First-principles data

Crystal & Symmetry & Case & Method & Remark & Result \\
\hline
Hf1 S2 Se2 Sn1 & P3m1 & Fe at the Sn position ($\mathrm{Fe_{Sn}}$), 1 in every 4 substituted & rev-vdW-DF2 & doubtful & total spin magnetic moment of the cell 1.988 μ_B \\
Al12 Mo1 Ta1 W1 Zr1 & Pmm2 & - & GGA-PBEsol & - & formation enthalpy -0.30 eV/atom \\